Calculated properties

lone Ru ad-atom directly on AlN(10-10), with no layer in between by transition-state theory on HSE06//r2SCAN+rVV10 with r2SCAN+rVV10's prefactor (remark: the same calculation in r2SCAN+rVV10 missed its lab check on barriers; functionals disagree on its spin) => rate per path of hopping in the second easiest direction (25 °C) 1.9e-06 s⁻¹, rate per path of hopping in the second easiest direction (100 °C) 0.0076 s⁻¹, rate per path of hopping in the second easiest direction (250 °C) 95 s⁻¹, rate per path of hopping in the second easiest direction (400 °C) 18000 s⁻¹
a single Cu adatom on bare GaAs(110) by transition-state theory on PBEsol with r2SCAN+rVV10's prefactor (remark: the same calculation in r2SCAN+rVV10 missed its lab check on barriers; the adatom is metastable, as it's lower once it enters or rearranges the surface) => rate per path of hopping in the second easiest direction (25 °C) 0.00026 s⁻¹, rate per path of hopping in the second easiest direction (100 °C) 0.38 s⁻¹, rate per path of hopping in the second easiest direction (250 °C) 1600 s⁻¹, rate per path of hopping in the second easiest direction (400 °C) 160000 s⁻¹
a single Rh adatom on bare InAs(110) by transition-state theory on rev-vdW-DF2 with r2SCAN+rVV10's prefactor (remark: the same calculation in r2SCAN+rVV10 missed its lab check on barriers; the adatom is metastable, as it's lower once it enters or rearranges the surface; it lies within the top layers, so is no ordinary adatom) => rate per path of hopping in the second easiest direction (25 °C) 1.4e-14 s⁻¹, rate per path of hopping in the second easiest direction (100 °C) 2.4e-09 s⁻¹, rate per path of hopping in the second easiest direction (250 °C) 0.0023 s⁻¹, rate per path of hopping in the second easiest direction (400 °C) 4.6 s⁻¹
Cu adatom on Cu(110), 3% biaxial tension by transition-state theory on r2SCAN+rVV10 (remark: not checked against measurements) => rate per path of hopping in the second easiest direction (25 °C) 5.2e-10 s⁻¹, rate per path of hopping in the second easiest direction (100 °C) 1.2e-05 s⁻¹, rate per path of hopping in the second easiest direction (250 °C) 1.2 s⁻¹, rate per path of hopping in the second easiest direction (400 °C) 680 s⁻¹
one Au adatom on H/Si(100)-(2×1) with H–Si–Si–H dimers by transition-state theory on r2SCAN+rVV10 (remark: this method missed its lab check on barriers; a lower route may have been missed; it has partly or wholly broken a bond of the surface; the prefactor is assumed, and may be tenfold off) => rate per path of hopping in the second easiest direction (25 °C) 1.6e-06 s⁻¹, rate per path of hopping in the second easiest direction (100 °C) 0.011 s⁻¹, rate per path of hopping in the second easiest direction (250 °C) 280 s⁻¹, rate per path of hopping in the second easiest direction (400 °C) 83000 s⁻¹